Simulation summary

Si(nPr)(OMe)3 adsorbed on α-cristobalite SiO2(101) with 2.4 OSiMe3 and 2.4 OH per nm², coverage 0.61 per nm², intact
functional: r²SCAN+rVV10
remark: distant slab atoms move, so it may depend on the cell's size; one of several forms of this termination
shortest H···O hydrogen-bond distance (surface O-H donor): 1.72 Å
largest-magnitude change in Si-O bond length on adsorption (signed): 0.021 Å
largest-magnitude change in C-O bond length on adsorption (signed): 0.017 Å